Hf2Zr2CN (space group Cmmm) by HSE06 (remark: doubtful: it includes the strain energy of another functional's geometry) → E<sub>form</sub> -1.03 eV atom⁻¹